Task: estimate the rev-vdW-DF2 result for a 5-layer stack of MoS2 in AbA BcB AbA BcB CbC stacking (stacking listed bottom to top, anions in uppercase) (remark: not checked against measurements).
Answer: valence band edge referenced to the upper vacuum level -5.553 eV and E_CBM w.r.t. the vacuum above the top surface -4.606 eV

Q: What does HSE06 on r²SCAN+rVV10 geometries give for a 5-layer stack of BN in Ab Bc Cb Bc Ca stacking (stacking listed bottom to top, anions in uppercase) (remark: not checked against measurements)?
A: The vacuum-aligned VBM at K (upper-side vacuum) is -6.395 eV, the contribution of layer 1 from the bottom to the valence band maximum is 100 %, the contribution of layer 2 from the bottom to the valence band maximum is 0.00 %, the contribution of layer 3 from the bottom to the valence band maximum is 0.00 %, the contribution of layer 4 from the bottom to the valence band maximum is 0.00 % and the contribution of layer 5 from the bottom to the valence band maximum is 0.00 %.

Q: What does LDA give for a parallel bilayer of WS2 in AbA BcB stacking (under a vertical pressure of 0.5 GPa, sites lettered from the bottom, anions in capitals) (remark: not checked against measurements)?
A: The valence band edge referenced to the upper vacuum level is -5.486 eV and the E_CBM w.r.t. the vacuum above the top surface is -4.199 eV.